DFT results

With r²SCAN, we obtain for tetragonal TiTa<sub>2</sub>Nb<sub>5</sub> [I4/mmm] a volume of 17.9 Å³ per atom.
With SevenNet-0 (machine-learned potential), we obtain for NaAuICl [R3m] a volume of 38.0 Å³ per atom.